{"formula": "SiO2(101) (α-cristobalite, single SiOH: 4.9 nm⁻²)", "case": "C atom (in C2H5F4W; bonded to 2 H, C and W) of the adsorbed product of the step O-WF5* + BEt3 → O-WEtF4* + BEt2F (earlier: WF6 binds at O-H and loses F as HF), θ = 0.61 nm⁻²", "xc": "r2SCAN ΔSCF on r2SCAN+rVV10 geometries", "remark": "not checked against measurements; the product may have lower forms", "core-level C 1s binding-energy shift (relative to C bonded to 3 H and C in gaseous BEt3) [eV]": -0.32, "initial-state part of the C 1s shift (relative to C bonded to 3 H and C in gaseous BEt3) [eV]": 1.12, "final-state (screening) part of the C 1s shift (relative to C bonded to 3 H and C in gaseous BEt3) [eV]": -1.44}